First-principles data

Within r²SCAN with semicore states, an O atom (bonded to 3 In at 2.05 to 2.10 Å) in In$_{2}$O$_{3}$ (amorphous) (defect-free, quenched sample 5) (remark: such values missed their lab check; a learned potential made the glass; the sign means little, as η is near 1) is found to have an oxygen-17 quadrupolar coupling C_Q of 3.31 MHz.

Within DFT (r2SCAN), an O atom (bonded to 4 In; 3.13 Å from the defect) at interstitial H (charge -1; as H on metal; nearest metals In at 1.8 Å, In at 1.9 Å, In at 2.9 Å, In at 3.2 Å and In at 3.3 Å) in amorphous In-Ga oxide (In:Ga = 3:1) (remark: such values missed their lab check; a learned potential made the glass; usually not the lowest form at this charge) is found to have an oxygen-17 quadrupolar coupling C_Q of 3.04 MHz and a quadrupolar asymmetry of 0.68.

An O atom (bonded to 4 In; 3.99 Å from the defect) at an O vacancy holding two H (charge +2; as one H on metal and a hydroxyl; the missing O was bonded to 2 In and 1 Ga; nearest metals Ga at 1.7 Å, In at 2.3 Å, In at 2.9 Å, In at 3.3 Å and Zn at 3.4 Å) in a-InGaZnO (In:Ga:Zn = 3:1:1) was studied in DFT (r2SCAN) (remark: such values missed their lab check; a learned potential made the glass; includes a lasting rearrangement of the glass), where its oxygen-17 quadrupolar coupling C_Q equals 2.87 MHz and its quadrupolar asymmetry equals 0.67.

An O atom (bonded to 3 Ga; 3.11 Å from the defect) at an O vacancy holding one H (charge +1; as H on metal; the missing O was bonded to 3 Ga; nearest metals Ga at 1.9 Å, Ga at 2.2 Å, Ga at 2.6 Å, Ga at 2.7 Å and Ga at 2.9 Å) in Ga$_{2}$O$_{3}$ (amorphous) was studied in HSE06 on r²SCAN geometries (remark: such values missed their lab check; a learned potential made the glass), where its oxygen-17 quadrupolar coupling C_Q equals 5.39 MHz.

Within DFT (r2SCAN), an O atom (bonded to 3 In; 3.69 Å from the defect) at interstitial H (charge +1; as a hydroxyl; nearest metals Zn at 2.5 Å, In at 2.7 Å, Zn at 3.0 Å, Zn at 3.1 Å and Ga at 3.4 Å) in amorphous InGaZnO4 of low density (5.24 g/cm³) (remark: such values missed their lab check; a learned potential made the glass; includes a lasting rearrangement of the glass) is found to have an oxygen-17 quadrupolar coupling C_Q of 6.07 MHz and a quadrupolar asymmetry of 0.12.

An O atom (bonded to 1 Ga and 3 Zn; 3.91 Å from the defect) at interstitial H (charge +1; as a hydroxyl; nearest metals Zn at 2.3 Å, Ga at 2.4 Å, Zn at 2.5 Å, Ga at 2.7 Å and Ga at 3.2 Å) in amorphous gallium zinc oxide with an atomic Ga:Zn ratio of 2:1 was studied in DFT (r2SCAN) (remark: such values missed their lab check; a learned potential made the glass; includes a lasting rearrangement of the glass), where its oxygen-17 quadrupolar coupling C_Q equals 1.77 MHz and its quadrupolar asymmetry equals 0.76.

An O atom (bonded to 4 In at 2.09 to 2.33 Å) in amorphous indium zinc oxide with an atomic In:Zn ratio of 1:1 (defect-free, quenched sample 5) was studied in LAK on r²SCAN geometries (remark: such values missed their lab check; a learned potential made the glass), where its oxygen-17 quadrupolar coupling C_Q equals -3.14 MHz.

Within LAK on r²SCAN geometries, an O atom (bonded to 4 Zn; 3.84 Å from the defect) at an O vacancy (charge +2; the missing O was bonded to 1 In and 3 Zn; nearest metals Zn at 2.2 Å, Zn at 2.2 Å, In at 2.6 Å, Zn at 2.6 Å and Zn at 3.5 Å) in amorphous indium zinc oxide with an atomic In:Zn ratio of 1:3 (remark: such values missed their lab check; a learned potential made the glass) is found to have an oxygen-17 quadrupolar coupling C_Q of -1.24 MHz.

Within DFT (r2SCAN), an O atom (bonded to 3 In and 1 Zn; 3.65 Å from the defect) at an O vacancy holding two H (charge +2; as one H on metal and a hydroxyl; the missing O was bonded to 1 In and 2 Zn; nearest metals Zn at 1.7 Å, In at 2.1 Å, Zn at 2.5 Å, In at 3.4 Å and In at 3.5 Å) in amorphous indium zinc oxide with an atomic In:Zn ratio of 2:1 (remark: such values missed their lab check; a learned potential made the glass) is found to have an oxygen-17 quadrupolar coupling C_Q of 1.04 MHz and a quadrupolar asymmetry of 0.72.

Within DFT (r2SCAN), an O atom (bonded to 2 Ga and 1 Zn; 3.98 Å from the defect) at interstitial H (charge +1; as a hydroxyl; nearest metals Ga at 2.3 Å, Zn at 2.3 Å, Ga at 2.7 Å, Ga at 3.0 Å and Ga at 3.6 Å) in amorphous gallium zinc oxide with an atomic Ga:Zn ratio of 5:1 (remark: such values missed their lab check; a learned potential made the glass) is found to have an oxygen-17 quadrupolar coupling C_Q of 5.65 MHz and a quadrupolar asymmetry of 0.25.

Within HSE06 on r²SCAN geometries, an O atom (bonded to 4 Zn; 2.59 Å from the defect) at an O vacancy holding one H (charge +1; as H on metal; the missing O was bonded to 4 Zn; nearest metals Zn at 1.9 Å, Zn at 2.0 Å, Zn at 2.2 Å, Zn at 2.3 Å and Zn at 2.7 Å) in amorphous indium zinc oxide with an atomic In:Zn ratio of 1:5 (remark: such values missed their lab check; a learned potential made the glass) is found to have an oxygen-17 quadrupolar coupling C_Q of -2.98 MHz.

An O atom (bonded to 3 In and 1 Zn; 3.66 Å from the defect) at interstitial H (charge +1; as a hydroxyl; nearest metals In at 2.5 Å, Ga at 2.5 Å, In at 2.6 Å, In at 2.7 Å and Zn at 2.8 Å) in a-InGaZnO (In:Ga:Zn = 3:1:2) was studied in DFT (r2SCAN) (remark: such values missed their lab check; a learned potential made the glass; the sign means little, as η is near 1), where its oxygen-17 quadrupolar coupling C_Q equals -2.02 MHz and its quadrupolar asymmetry equals 0.94.

Within LAK on r²SCAN geometries, an O atom (bonded to 1 In, 2 Ga and 1 Zn; 2.46 Å from the defect) at an O vacancy holding one H (charge -1; as H on metal; the missing O was bonded to 2 In, 1 Ga and 1 Zn; nearest metals Ga at 1.9 Å, Zn at 2.1 Å, In at 2.2 Å, In at 2.4 Å and In at 3.6 Å) in a-InGaZnO (In:Ga:Zn = 3:2:1) (remark: such values missed their lab check; a learned potential made the glass; it may ionize in a larger cell; metals trap two of the electrons, and in HSE06 such forms are almost never as stable as charge +1) is found to have an oxygen-17 quadrupolar coupling C_Q of -2.18 MHz.

Within LAK on r²SCAN geometries, an O atom (bonded to 2 In, 1 Ga and 1 Zn at 1.91 to 2.41 Å) in amorphous In-Ga-Zn oxide (In:Ga:Zn = 2:1:1) (defect-free, quenched sample 8) (remark: such values missed their lab check; a learned potential made the glass) is found to have an oxygen-17 quadrupolar coupling C_Q of -1.93 MHz.

Within LAK on r²SCAN geometries, an O atom (bonded to 1 Ga and 2 Zn; 3.53 Å from the defect) at an O vacancy (charge 0; the missing O was bonded to 1 In and 2 Ga; nearest metals In at 1.3 Å, Ga at 1.8 Å, Ga at 2.4 Å, In at 3.3 Å and Zn at 3.5 Å) in a-InGaZnO (In:Ga:Zn = 2:3:1) (remark: such values missed their lab check; a learned potential made the glass) is found to have an oxygen-17 quadrupolar coupling C_Q of 4.42 MHz.

Within HSE06 on r²SCAN geometries, an O atom (bonded to 1 Ga and 2 Zn; 2.75 Å from the defect) at an O vacancy (charge +2; the missing O was bonded to 4 Zn; nearest metals Zn at 2.3 Å, Zn at 2.5 Å, Zn at 2.7 Å, Zn at 2.7 Å and Ga at 3.3 Å) in amorphous Ga-Zn oxide (Ga:Zn = 1:1) (remark: such values missed their lab check; a learned potential made the glass) is found to have an oxygen-17 quadrupolar coupling C_Q of 5.94 MHz.